{"formula": "V2Cu", "sg": "P-3m1", "xc": "MS2", "calculated band gap [eV]": 0.0}